At the BLYP level, neutral Na on the Al site in sodium aluminum silicide NaAlSi in P4/nmm, tetragonal (supercell of 24 atoms) shows a D(E) averaged from about 0.4 eV below to about 0.4 eV above E_F of 0.247 states/eV per atom.
According to PBEsol, neutral Hf on the Ga site in Hf-Ga compound Hf5Ga3 in P63/mcm, hexagonal (supercell of 32 atoms) has a D(E) averaged from about 0.4 eV below to about 0.4 eV above E_F of 0.734 states/eV per atom.
According to rSCAN, the hafnium titanium molybdenum nitride Hf3TiMo2N6 in P-62m, hexagonal has a D(E) averaged from about 0.4 eV below to about 0.4 eV above E_F of 0.378 states/eV per atom.
At the r2SCAN level, the cobalt nickel silicide CoNi3Si8 in Pmmm, orthorhombic shows a D(E) averaged from about 0.4 eV below to about 0.4 eV above E_F of 0.157 states/eV per atom.
At the LDA level, neutral C on the W site in WSiC2 in R3m, rhombohedral (supercell of 28 atoms) shows a D(E) averaged from about 0.4 eV below to about 0.4 eV above E_F of 0.381 states/eV per atom.
According to PW91, neutral Cu on the Te site in CuBiOTe in P4/nmm, tetragonal (supercell of 32 atoms) has a D(E) averaged from about 0.4 eV below to about 0.4 eV above E_F of 0.211 states/eV per atom.
According to r2SCAN, a N atom occupying a C lattice site (site 3 of 4) in Si2CGe in P3m1, trigonal (1 out of 12) has a D(E) averaged from about 0.4 eV below to about 0.4 eV above E_F of 0.138 states/eV per atom.
At the PBEsol level, As substituting for S (site 1 of 3) in NbWS3Te in P3m1 (1 in 12) (remark: doubtful) shows a D(E) averaged from about 0.4 eV below to about 0.4 eV above E_F of 0.494 states/eV per atom.
According to PBE, a neutral Se-on-Cu antisite in CuSe2 in Pnnm (24-atom cell) has a D(E) averaged from about 0.4 eV below to about 0.4 eV above E_F of 0.415 states/eV per atom.
According to r2SCAN, ordered W0.5Mo0.5N in P3m1, trigonal has a D(E) averaged from about 0.4 eV below to about 0.4 eV above E_F of 0.346 states/eV per atom.
At the PBEsol level, a Hg atom occupying an In lattice site (site 2 of 2) in In3AlN2P2 in Cmm2, orthorhombic (with 8.33% mercury) shows a D(E) averaged from about 0.4 eV below to about 0.4 eV above E_F of 0.142 states/eV per atom.
At the PBE level, Ru substituting for Co in Co in Fm-3m (1 in 27) shows a D(E) averaged from about 0.4 eV below to about 0.4 eV above E_F of 1.264 states/eV per atom, a degree of spin polarisation around E_F of -44.42 % and a largest local magnetic moment (spin contribution) of 1.656 Bohr magnetons.
According to PBE, a neutral Ru vacancy in B2 RuAl in Pm-3m (32-atom cell) has a D(E) averaged from about 0.4 eV below to about 0.4 eV above E_F of 0.736 states/eV per atom.
According to PBEsol, neutral Ru on the Cu site (13-fold site) in Ta-Nb-Ru-Cu compound Ta6NbRu5Cu2 in Pm, monoclinic (supercell of 28 atoms) has a D(E) averaged from about 0.4 eV below to about 0.4 eV above E_F of 0.640 states/eV per atom.
According to PBE, the scandium tantalum indium carbide ScTaInC in P-6m2, hexagonal has a D(E) averaged from about 0.4 eV below to about 0.4 eV above E_F of 0.356 states/eV per atom.
According to LDA, MoO3 in Pm-3m has a D(E) averaged from about 0.4 eV below to about 0.4 eV above E_F of 0.209 states/eV per atom.
At the LDA level, a N atom occupying a C lattice site in a sheet of YCBr (with 25% nitrogen) shows a D(E) averaged from about 0.4 eV below to about 0.4 eV above E_F of 0.183 states/eV per atom.
At the PBE level, a neutral missing Ti atom in Ti-Nb-Ru compound TiNbRu2 in P4/mmm, tetragonal (supercell of 32 atoms) shows a D(E) averaged from about 0.4 eV below to about 0.4 eV above E_F of 0.609 states/eV per atom.
At the optB88-vdW level, ZnSb2 in Pa-3 shows a D(E) averaged from about 0.4 eV below to about 0.4 eV above E_F of 0.490 states/eV per atom.
According to r2SCAN+rVV10, ZrWN2 in P-6 has a D(E) averaged from about 0.4 eV below to about 0.4 eV above E_F of 0.154 states/eV per atom.
At the revPBE level, the tantalum copper sulfide TaCuS2 in P63mc, hexagonal shows a D(E) averaged from about 0.4 eV below to about 0.4 eV above E_F of 0.041 states/eV per atom.
At the RPBE level, Pt4Ni3PdSi8 in Pm shows a D(E) averaged from about 0.4 eV below to about 0.4 eV above E_F of 0.313 states/eV per atom and an E_mix (ref. PtNiSi2 and PtPdSi2, both Pm) of -3.873 meV/atom.
According to GFN1-xTB (tight binding), Ge3C in P3m1, trigonal has a D(E) averaged from about 0.4 eV below to about 0.4 eV above E_F of 0.133 states/eV per atom.
According to rev-vdW-DF2, the neutral H interstitial in Si3C in Imm2, orthorhombic (supercell of 40 atoms) has a D(E) averaged from about 0.4 eV below to about 0.4 eV above E_F of 0.088 states/eV per atom.
At the PBEsol level, a Ta atom occupying a W lattice site in WB4 (tungsten tetraboride) in Immm, orthorhombic (doped at 1 in 6, biaxially strained by +1.5% in the (001) plane) shows a D(E) averaged from about 0.4 eV below to about 0.4 eV above E_F of 0.136 states/eV per atom.
At the PBEsol level, neutral Cu on the Al site (next to 8 Al and 4 Cu) in Al-Cu compound Al2Cu in Pmmm, orthorhombic (supercell of 36 atoms) shows a D(E) averaged from about 0.4 eV below to about 0.4 eV above E_F of 0.331 states/eV per atom.
At the PW91 level, MoN (molybdenum mononitride) in P63/mmc, hexagonal shows a D(E) averaged from about 0.4 eV below to about 0.4 eV above E_F of 0.395 states/eV per atom.
At the SCAN level, A15 triniobium aluminide in Pm-3n, cubic shows a D(E) averaged from about 0.4 eV below to about 0.4 eV above E_F of 1.240 states/eV per atom.
At the optB88-vdW level, Br substituting for Se (site 2 of 3) in SnPt2Se6 in P-3m1 (1 in 24) shows a D(E) averaged from about 0.4 eV below to about 0.4 eV above E_F of 0.238 states/eV per atom.
According to r2SCAN, YS in Immm has a D(E) averaged from about 0.4 eV below to about 0.4 eV above E_F of 0.407 states/eV per atom.
According to LDA, a Cl atom occupying a Se lattice site (4-fold site) in cesium silver selenide CsAg4Se3 in P4/mmm, tetragonal (1 out of 12) has a D(E) averaged from about 0.4 eV below to about 0.4 eV above E_F of 0.309 states/eV per atom.
At the LDA level, the vanadium molybdenum oxide V3MoO8 in Immm, orthorhombic shows a D(E) averaged from about 0.4 eV below to about 0.4 eV above E_F of 0.666 states/eV per atom and a largest local magnetic moment (spin contribution) of 0.000 Bohr magnetons.